Calculated properties

TM gives the neutral antimony vacancy (VSb) in Bi2SbSe3 (space group P-3m1, no. 164) (36-atom cell, from the pure elements) (remark: doubtful: it includes the strain energy of another functional's geometry) a defect formation energy of 1.88 eV.

hybrid DFT (HSE06) gives a neutral aluminum-on-palladium antisite (AlPd) in BaPd2Al9 (space group P6/mmm, no. 191) (24-atom cell) a density of states within about 0.4 eV of the Fermi level of 0.351 states/eV per atom.